monoclinic MnFe3Al (space group P2_1/c) by r²SCAN (remark: metallic, and in good metals electrons carry most of the heat) -> bulk modulus divided by modulus of rigidity 1.78, speed of longitudinal sound waves 5.71 km/s, sound velocity v_T (shear mode) 3.24 km/s, average sound velocity 3.60 km/s, Debye temperature θ_D 461 K, minimum lattice thermal conductivity 1.3 W/(m·K)
tetragonal SrCaMnO4 (space group I4mm) by r2SCAN+U -> bulk modulus divided by modulus of rigidity 1.63, speed of longitudinal sound waves 7.44 km/s, sound velocity v_T (shear mode) 4.32 km/s, average sound velocity 4.80 km/s, Debye temperature θ_D 621 K, minimum lattice thermal conductivity 1.7 W/(m·K)
orthorhombic La4PtSe3 (space group Cmmm) by r2SCAN+rVV10 (remark: metallic, and in good metals electrons carry most of the heat) -> bulk modulus divided by modulus of rigidity 2.19, speed of longitudinal sound waves 3.96 km/s, sound velocity v_T (shear mode) 2.11 km/s, average sound velocity 2.36 km/s, Debye temperature θ_D 230 K, minimum lattice thermal conductivity 0.49 W/(m·K)
cubic BaRhP (space group P2_13) by r²SCAN (remark: metallic, and in good metals electrons carry most of the heat) -> bulk modulus divided by modulus of rigidity 2.87, speed of longitudinal sound waves 4.44 km/s, sound velocity v_T (shear mode) 2.16 km/s, average sound velocity 2.43 km/s, Debye temperature θ_D 255 K, minimum lattice thermal conductivity 0.61 W/(m·K)
orthorhombic Mn2HfWO8 (space group Cmmm) by r2SCAN+U -> bulk modulus divided by modulus of rigidity 1.99, speed of longitudinal sound waves 6.10 km/s, sound velocity v_T (shear mode) 3.35 km/s, average sound velocity 3.73 km/s, Debye temperature θ_D 492 K, minimum lattice thermal conductivity 1.4 W/(m·K)
AgIrTe4 (space group P2/m) by r2SCAN+rVV10 (remark: metallic, and in good metals electrons carry most of the heat) -> bulk modulus divided by modulus of rigidity 1.52, speed of longitudinal sound waves 3.16 km/s, sound velocity v_T (shear mode) 1.87 km/s, average sound velocity 2.07 km/s, Debye temperature θ_D 207 K, minimum lattice thermal conductivity 0.43 W/(m·K)
rhombohedral Sc3TiAl8 (space group R3m) by r²SCAN (remark: metallic, and in good metals electrons carry most of the heat) -> bulk modulus divided by modulus of rigidity 1.16, speed of longitudinal sound waves 8.21 km/s, sound velocity v_T (shear mode) 5.20 km/s, average sound velocity 5.72 km/s, Debye temperature θ_D 656 K, minimum lattice thermal conductivity 1.5 W/(m·K)
orthorhombic HfGaGe (space group Cmcm) by r²SCAN (remark: metallic, and in good metals electrons carry most of the heat) -> bulk modulus divided by modulus of rigidity 1.55, speed of longitudinal sound waves 4.68 km/s, sound velocity v_T (shear mode) 2.75 km/s, average sound velocity 3.05 km/s, Debye temperature θ_D 349 K, minimum lattice thermal conductivity 0.84 W/(m·K)
monoclinic Ba2RuO2Se2 (space group C2/m) by r²SCAN -> bulk modulus divided by modulus of rigidity 1.93, speed of longitudinal sound waves 3.94 km/s, sound velocity v_T (shear mode) 2.18 km/s, average sound velocity 2.43 km/s, Debye temperature θ_D 257 K, minimum lattice thermal conductivity 0.58 W/(m·K)
tetragonal ZrMnCo2Ir2Al2 (space group P-4m2) by r²SCAN (remark: metallic, and in good metals electrons carry most of the heat) -> bulk modulus divided by modulus of rigidity 2.04, speed of longitudinal sound waves 5.54 km/s, sound velocity v_T (shear mode) 3.02 km/s, average sound velocity 3.36 km/s, Debye temperature θ_D 417 K, minimum lattice thermal conductivity 1.1 W/(m·K)
Y3HfNi8 (space group R3m) by r²SCAN (remark: metallic, and in good metals electrons carry most of the heat) -> bulk modulus divided by modulus of rigidity 2.35, speed of longitudinal sound waves 5.07 km/s, sound velocity v_T (shear mode) 2.64 km/s, average sound velocity 2.96 km/s, Debye temperature θ_D 360 K, minimum lattice thermal conductivity 0.96 W/(m·K)
tetragonal YNi2Al2 (space group I4/mmm) by r²SCAN (remark: metallic, and in good metals electrons carry most of the heat) -> bulk modulus divided by modulus of rigidity 2.97, speed of longitudinal sound waves 5.66 km/s, sound velocity v_T (shear mode) 2.73 km/s, average sound velocity 3.06 km/s, Debye temperature θ_D 361 K, minimum lattice thermal conductivity 0.97 W/(m·K)
trigonal Na3ReO5 (space group P3_121) by r²SCAN -> bulk modulus divided by modulus of rigidity 2.13, speed of longitudinal sound waves 4.17 km/s, sound velocity v_T (shear mode) 2.24 km/s, average sound velocity 2.50 km/s, Debye temperature θ_D 316 K, minimum lattice thermal conductivity 0.86 W/(m·K)
triclinic C15H8Br2N2 (space group P-1) by r2SCAN+rVV10 -> bulk modulus divided by modulus of rigidity 2.91, speed of longitudinal sound waves 2.71 km/s, sound velocity v_T (shear mode) 1.32 km/s, average sound velocity 1.48 km/s, Debye temperature θ_D 192 K, minimum lattice thermal conductivity 0.57 W/(m·K)
orthorhombic LaIr2Si (space group Cmcm) by r²SCAN (remark: metallic, and in good metals electrons carry most of the heat) -> bulk modulus divided by modulus of rigidity 2.48, speed of longitudinal sound waves 4.66 km/s, sound velocity v_T (shear mode) 2.38 km/s, average sound velocity 2.67 km/s, Debye temperature θ_D 298 K, minimum lattice thermal conductivity 0.74 W/(m·K)
Y4RuPd3 (space group P4/mmm) by r²SCAN (remark: metallic, and in good metals electrons carry most of the heat) -> bulk modulus divided by modulus of rigidity 2.58, speed of longitudinal sound waves 4.47 km/s, sound velocity v_T (shear mode) 2.26 km/s, average sound velocity 2.53 km/s, Debye temperature θ_D 274 K, minimum lattice thermal conductivity 0.66 W/(m·K)
cubic Ca4As2Te (space group Fd-3m) by r2SCAN+rVV10 -> bulk modulus divided by modulus of rigidity 4.06, speed of longitudinal sound waves 4.01 km/s, sound velocity v_T (shear mode) 1.73 km/s, average sound velocity 1.95 km/s, Debye temperature θ_D 178 K, minimum lattice thermal conductivity 0.39 W/(m·K)
Ho5Co2Bi (space group I4/mcm) by r²SCAN (remark: metallic, and in good metals electrons carry most of the heat) -> bulk modulus divided by modulus of rigidity 2.49, speed of longitudinal sound waves 2.98 km/s, sound velocity v_T (shear mode) 1.53 km/s, average sound velocity 1.71 km/s, Debye temperature θ_D 176 K, minimum lattice thermal conductivity 0.40 W/(m·K)
triclinic C12H10Cd2N16 (space group P-1) by r2SCAN+rVV10 -> bulk modulus divided by modulus of rigidity 2.72, speed of longitudinal sound waves 3.40 km/s, sound velocity v_T (shear mode) 1.69 km/s, average sound velocity 1.89 km/s, Debye temperature θ_D 252 K, minimum lattice thermal conductivity 0.76 W/(m·K)
delafossite YCuO2 (space group R-3m) by r²SCAN -> bulk modulus divided by modulus of rigidity 3.50, speed of longitudinal sound waves 5.94 km/s, sound velocity v_T (shear mode) 2.70 km/s, average sound velocity 3.04 km/s, Debye temperature θ_D 365 K, minimum lattice thermal conductivity 1.0 W/(m·K)
hexagonal LaRh6Sb4 (space group P-6m2) by r²SCAN (remark: metallic, and in good metals electrons carry most of the heat) -> bulk modulus divided by modulus of rigidity 3.23, speed of longitudinal sound waves 4.76 km/s, sound velocity v_T (shear mode) 2.23 km/s, average sound velocity 2.51 km/s, Debye temperature θ_D 282 K, minimum lattice thermal conductivity 0.73 W/(m·K)
tetragonal ScTiRu2 (space group P4/mmm) by r²SCAN (remark: metallic, and in good metals electrons carry most of the heat) -> bulk modulus divided by modulus of rigidity 2.17, speed of longitudinal sound waves 6.15 km/s, sound velocity v_T (shear mode) 3.29 km/s, average sound velocity 3.67 km/s, Debye temperature θ_D 440 K, minimum lattice thermal conductivity 1.1 W/(m·K)
La4Pd3Si (space group Pmm2) by r²SCAN (remark: metallic, and in good metals electrons carry most of the heat) -> bulk modulus divided by modulus of rigidity 3.87, speed of longitudinal sound waves 3.53 km/s, sound velocity v_T (shear mode) 1.55 km/s, average sound velocity 1.75 km/s, Debye temperature θ_D 176 K, minimum lattice thermal conductivity 0.42 W/(m·K)
cubic K2CeTeO6 (space group Fm-3m) by r²SCAN -> bulk modulus divided by modulus of rigidity 1.80, speed of longitudinal sound waves 6.89 km/s, sound velocity v_T (shear mode) 3.89 km/s, average sound velocity 4.33 km/s, Debye temperature θ_D 529 K, minimum lattice thermal conductivity 1.4 W/(m·K)
spinel Li2NiGe3O8 by r2SCAN+U -> bulk modulus divided by modulus of rigidity 1.70, speed of longitudinal sound waves 7.22 km/s, sound velocity v_T (shear mode) 4.14 km/s, average sound velocity 4.60 km/s, Debye temperature θ_D 640 K, minimum lattice thermal conductivity 1.9 W/(m·K)
ZrPd6Zn (space group P4/mmm) by r²SCAN (remark: metallic, and in good metals electrons carry most of the heat) -> bulk modulus divided by modulus of rigidity 3.13, speed of longitudinal sound waves 4.82 km/s, sound velocity v_T (shear mode) 2.28 km/s, average sound velocity 2.56 km/s, Debye temperature θ_D 307 K, minimum lattice thermal conductivity 0.85 W/(m·K)
hexagonal Ca4Ta2O9 (space group P6_3/m) by r²SCAN -> bulk modulus divided by modulus of rigidity 2.05, speed of longitudinal sound waves 5.79 km/s, sound velocity v_T (shear mode) 3.15 km/s, average sound velocity 3.51 km/s, Debye temperature θ_D 435 K, minimum lattice thermal conductivity 1.2 W/(m·K)
orthorhombic TiWB4 (space group Immm) by r²SCAN (remark: metallic, and in good metals electrons carry most of the heat) -> bulk modulus divided by modulus of rigidity 1.35, speed of longitudinal sound waves 8.27 km/s, sound velocity v_T (shear mode) 5.05 km/s, average sound velocity 5.57 km/s, Debye temperature θ_D 811 K, minimum lattice thermal conductivity 2.4 W/(m·K)
rhombohedral CaGa2Sb2O7 (space group R32) by r²SCAN -> bulk modulus divided by modulus of rigidity 2.81, speed of longitudinal sound waves 4.40 km/s, sound velocity v_T (shear mode) 2.16 km/s, average sound velocity 2.43 km/s, Debye temperature θ_D 288 K, minimum lattice thermal conductivity 0.77 W/(m·K)
hexagonal Mo9Se11 (space group P6_3/m) by r²SCAN (remark: metallic, and in good metals electrons carry most of the heat) -> bulk modulus divided by modulus of rigidity 2.24, speed of longitudinal sound waves 3.13 km/s, sound velocity v_T (shear mode) 1.65 km/s, average sound velocity 1.85 km/s, Debye temperature θ_D 191 K, minimum lattice thermal conductivity 0.43 W/(m·K)
Ca6TaO8 (space group Fm-3m) by r²SCAN (remark: metallic, and in good metals electrons carry most of the heat) -> bulk modulus divided by modulus of rigidity 1.51, speed of longitudinal sound waves 6.95 km/s, sound velocity v_T (shear mode) 4.12 km/s, average sound velocity 4.56 km/s, Debye temperature θ_D 561 K, minimum lattice thermal conductivity 1.4 W/(m·K)
orthorhombic Mg3RhPd (space group Cmcm) by r²SCAN (remark: metallic, and in good metals electrons carry most of the heat) -> bulk modulus divided by modulus of rigidity 1.61, speed of longitudinal sound waves 5.06 km/s, sound velocity v_T (shear mode) 2.95 km/s, average sound velocity 3.27 km/s, Debye temperature θ_D 383 K, minimum lattice thermal conductivity 0.94 W/(m·K)